An O atom (bonded to 1 Ga and 2 Zn; 3.48 Å from the defect) at interstitial H (charge -1; as a hydroxyl; nearest metals Zn at 2.4 Å, In at 2.5 Å, In at 2.5 Å, In at 2.6 Å and Ga at 2.9 Å) in amorphous InGaZnO4 of low density (5.53 g/cm³) was studied in r²SCAN (remark: such values missed their lab check; a learned potential made the glass; it may ionize in a larger cell; metals trap two of the electrons, and in HSE06 such forms are almost never as stable as charge +1; the sign means little, as η is near 1), where its electric quadrupole coupling constant C_Q of the O-17 nucleus equals 5.01 MHz and its η (EFG) equals 0.91.